{"formula": "Σ13 (001) twist grain boundary in fcc Ir", "xc": "PBEsol + Landauer transport", "remark": "the same calculation in r2SCAN missed its lab check", "resistance–area product (RA) [fΩ m²]": 0.610, "mean reflection coefficient for electrons [%]": 55.5, "area-normalized Landauer conductance [×10¹⁵ S/m²]": 0.9100}
{"formula": "diamond-cubic Ge", "sg": "Fd-3m", "case": "interstitial Pt, neutral, 1e20 defects/cm³, 300 K, relaxation-time approximation", "xc": "PBEsol (partly with r2SCAN force constants) + T-matrix and Boltzmann transport", "remark": "the same calculation in r2SCAN missed its lab check; from a small supercell, whose images affect the defect strongly; the host's gap nearly or wholly closes in this functional; rough, as an atom is too loosely held to be harmonic; sensitive to a small gap between the defect's levels", "vibrational frequency below which modes carry 50% of the phonon heat flux [THz]": 0.88, "mean free path below which phonons carry 50% of the heat [nm]": 290}
{"formula": "amorphous indium gallium oxide with an atomic In:Ga ratio of 1:5", "case": "O atom (bonded to 3 Ga; 2.97 Å from the defect) at interstitial H (charge -1; as a hydroxyl; nearest metals Ga at 2.2 Å, In at 2.6 Å, Ga at 2.8 Å, Ga at 2.8 Å and Ga at 3.1 Å)", "xc": "HSE06 on r2SCAN geometries", "remark": "such values missed their lab check; a learned potential made the glass; metals trap two of the electrons, and in HSE06 such forms are almost never as stable as charge +1; includes a lasting rearrangement of the glass", "¹⁷O C_Q [MHz]": 6.00}
{"formula": "magnesia", "case": "Ti–B defect pair (Ti_Mg–B_Mg), charge +1, spin 1, about C1 symmetry, nucleus: O with 5 Mg at 2.09 to 2.13 Å and 1 Ti at 2.13 Å, 2.13 Å from the atom with the most spin", "xc": "DD-PBE0 on HSE06 geometries", "¹⁷O isotropic hyperfine coupling constant [MHz]": 0.62, "anisotropic part b of the ¹⁷O hyperfine interaction (A∥ = a_iso + 2b) [MHz]": -2.18, "nuclear quadrupole coupling constant of ¹⁷O [MHz]": 0.51, "atomic spin population (Voronoi partitioning) [electrons]": 0.035}
{"formula": "WO₃ glass", "case": "reaction W-O + NH3 → W-NH2 + H-O of one molecule with one W-O bond, for one representative 1.93 Å W–O bond, attacked W coordinated by 6 O, leaving O by 2 W, W–O–W angle 109°", "xc": "PBE0-D3(BJ) on r2SCAN+rVV10 geometries", "remark": "the same calculation in r2SCAN+rVV10 missed its lab check on reaction energies; a learned potential made the glass; its cells are open ones, with large voids; the search is unsure in glasses with a metal; the attacked bond doesn't fully break", "overall reaction energy from the free gas molecule and guest-free glass to the product (negative if downhill) [eV]": 0.11}
{"formula": "α-quartz SiO2(0001) with 9.7 geminal silanols per nm²", "case": "C atom (in C12H33HfN4; bonded to 3 H and N; 1.6 Å above the adsorbate-free surface's top heavy atom; one of 2 alike) of reacted Hf(NEtMe)4 (turned into C12H33HfN4 (with H from the slab, on O)), coverage 0.70 per nm²", "xc": "r2SCAN ΔSCF on r2SCAN+rVV10 geometries", "remark": "not checked against measurements; other products may be lower", "C 1s binding-energy shift relative to gas-phase Hf(NEtMe)4 (C bonded to 3 H and N), averaged over 4 atoms of this kind [eV]": -0.63, "initial-state part of the C 1s shift relative to C bonded to 3 H and N in gaseous Hf(NEtMe)4, a mean over 4 such atoms [eV]": 0.15, "ΔEFS for C 1s relative to C bonded to 3 H and N in gaseous Hf(NEtMe)4, mean of 4 such atoms [eV]": -0.78}
{"formula": "OH-covered monoclinic HfO₂(1̄11) (2.3 terminal OH nm⁻², 2.3 bridging OH nm⁻²)", "case": "band of the Hf-O stretch of OH bonded to Hf (one mode per cell) at the reacting site before the step O-H* + O-MoO2Cl* → (O)2MoO2* + HCl (earlier: MoO2Cl2 binds at O-H and loses Cl as HCl), 1.3 nm² surface cell", "xc": "rev-vdW-DF2", "remark": "such values missed their lab check in r2SCAN+rVV10; other bonds also changed, which the equation doesn't show", "vibrational frequency in the harmonic approximation [cm⁻¹]": 524}
{"formula": "amorphous mixed oxide of indium, gallium and zinc in the atomic proportions 1:4:1", "case": "O atom (bonded to 2 Ga and 1 Zn at 1.82 to 2.00 Å) (the lower in coupling of 2 such), sample 4, generated by quenching, no defect introduced", "xc": "LAK on r2SCAN geometries", "remark": "such values missed their lab check; a learned potential made the glass", "¹⁷O C_Q [MHz]": 4.43}
{"formula": "V_O in a-Sn-Zn-O (Sn:Zn = 2:1)", "xc": "r²SCAN", "remark": "a learned potential made the glass; not checked against measurements", "std. dev. over sites of the lowest single-hop barrier for the vacancy to move, charge +2 [eV]": 0.34}
{"formula": "amorphous mixed oxide of indium, gallium and zinc in the atomic proportions 5:1:6", "case": "O atom (neighbours Ga at 1.95 Å (which has 4 O), Zn at 1.98 Å (4 O), In at 2.14 Å (5 O), In at 2.27 Å (6 O)), no defects, quench #6, broadening = 1 eV, energy calibrated to expt. ZnO peak", "xc": "r2SCAN with half a core hole", "remark": "such values missed their lab check; a learned potential made the glass", "oxygen K-edge photoabsorption onset (defined by σ reaching 0.25 Mb) [eV]": 532.21, "center of gravity of the O K-edge absorption from 528 to 548 eV [eV]": 538.65, "O K-edge XAS peak position (1st of 3 peaks) [eV]": 534.3, "E_peak (O K-edge XAS, 2nd of 3 peaks) [eV]": 536.9, "position of the 3rd of 3 oxygen K-edge X-ray absorption peaks [eV]": 539.3}
{"formula": "zinc(II) oxide", "case": "S–Na defect pair (S_O–Na_Zn), charge 0, spin 1/2, about C3v symmetry, nucleus: Zn with 4 O at 1.98 Å, 3.15 Å from the atom with the most spin", "xc": "PBEsol on HSE06 geometries", "remark": "this charge is never the stable one; not a gapped ground state in this method", "quadrupole coupling constant of ⁶⁷Zn [MHz]": 1.55, "atomic spin population (Voronoi partitioning) [electrons]": 0.001}
{"formula": "diamond (carbon)", "case": "vacancy–As defect pair (V_C–As_C), spin state with total moment 1 μB for defect charge 0 and 0 μB for defect charge -1", "xc": "DD-r2SCAN", "remark": "such values missed their lab check", "lattice relaxation energy in charge state 0, starting from the relaxed structure of charge state -1 [eV]": 0.09, "electron–phonon coupling strength (Huang–Rhys factor) in charge state 0, from the geometry of charge state -1": 0.83, "effective vibrational quantum ħΩ at charge 0 along the generalized coordinate Q between charge states 0 and -1 [meV]": 105, "lattice relaxation energy in charge state -1, starting from the relaxed structure of charge state 0 [eV]": 0.09, "electron–phonon coupling strength (Huang–Rhys factor) in charge state -1, from the geometry of charge state 0": 0.83, "effective vibrational quantum ħΩ at charge -1 along the generalized coordinate Q between charge states 0 and -1 [meV]": 109}